{"compound": "WRe3 (11-20) surface", "space_group": "P-6m2, No. 187", "method": "r2SCAN meta-GGA", "γ_surf [J/m2]": 2.98}
{"compound": "Hf2Ni2P3 (100) surface", "space_group": "C2/m, No. 12", "system": "non-spin-polarized", "method": "r2SCAN meta-GGA", "γ_surf [J/m2]": 1.09}
{"compound": "K3AuS2 (11-20) surface", "space_group": "R-3c, No. 167", "method": "r2SCAN meta-GGA", "γ_surf [J/m2]": 0.25}
{"compound": "AgCuHgSiSe4", "space_group": "I-4", "system": "(103) surface", "method": "r2SCAN meta-GGA", "γ_surf [J/m2]": 0.34}
{"compound": "CdInPS (100) surface", "space_group": "Pmn21, No. 31", "method": "r2SCAN meta-GGA", "γ_surf [J/m2]": 0.59}
{"compound": "Al2CS", "space_group": "I-42d", "system": "(102) surface", "method": "r2SCAN meta-GGA", "γ_surf [J/m2]": 1.66}
{"compound": "C14 ScFe2 (10-10) surface", "method": "r2SCAN meta-GGA", "γ_surf [J/m2]": 1.78}
{"compound": "Cu3ScSe3 (11-26) surface", "space_group": "R-3, No. 148", "method": "r2SCAN meta-GGA", "γ_surf [J/m2]": 0.39}
{"compound": "HfTi2N (110) surface", "space_group": "Cmmm, No. 65", "method": "r2SCAN meta-GGA", "γ_surf [J/m2]": 2.54}
{"compound": "Li4Ba3Bi4 (110) surface", "space_group": "Immm, No. 71", "method": "r2SCAN+rVV10", "γ_surf [J/m2]": 0.63}
{"compound": "Ti3N2 (01-15) surface", "space_group": "R-3c, No. 167", "method": "r2SCAN meta-GGA", "γ_surf [J/m2]": 2.60}
{"compound": "Bi3Te2Se2 (11-3) surface", "space_group": "C2/m, No. 12", "method": "r2SCAN+rVV10", "γ_surf [J/m2]": 0.33}